formula & symmetry & system & method & remark & result & measured \\
\hline
WY6O12 & R-3 & -3% biaxial strain in the (11-20) plane & PBEsol & - & strain energy 20.28 meV atom⁻¹; average of the two in-plane principal stresses (tension taken as positive) -8.428 GPa & - \\
MnFr2I2Cl4 & I4/mmm & +1% biaxial strain in the (001) plane & optB88-vdW+U & - & net magnetization 0.33 μ_B/atom & - \\
GaPO2S2 & P1 & - & MS2 & - & CBM effective mass 0.92 m₀ & - \\
Mo2PtSnS8 & P-6m2 & - & GFN1-xTB (tight binding) & doubtful: it relaxed to a cell whose proportions differ from the given one's by over 8% & lowest optical phonon frequency at Γ (imaginary shown as negative) -138.4 cm^-1 & - \\
Zn2Sc & Imma & on the lattice of TmZn2 & HSE06 & - & DOS within ~0.4 eV of EF 0.513 states/eV per atom & - \\
Al4MoTi3 & C2/m & - & PBEsol & - & bulk modulus B 137 GPa & - \\
SnZn2SiAs4 & I-42m & - & HISS & - & computed band gap Eg 1.10 eV & - \\
Mn2EuSb2 & P3m1 & - & r2SCAN & - & computed band gap Eg 0.00 eV & - \\
Mg4Ba3O7 & Immm & - & r2SCAN & - & DOS within ~0.4 eV of EF 0.086 states/eV per atom & - \\
TiPbO3 & Imma & - & r2SCAN & - & mean high-frequency relative permittivity 6.984; directionally averaged long-wavelength refractive index 2.643 & TiPbO3 (P4mm): electronic permittivity 6.25; TiPbO3 (tetragonal, P4mm): refractive index 2.75 (at 589 nm) \\
Ga8TeSe7 & P3m1 & - & PET-MAD-S 1.6+D3(BJ) (machine-learned potential) & without LO-TO splitting & maximum zone-center phonon frequency (no LO-TO splitting) 306 cm^-1 & - \\
Zn2SiGeSb4 & I-4 & - & PET-MAD-S 1.6 (machine-learned potential) & - & mean atomic volume 28.0 Å³/atom & - \\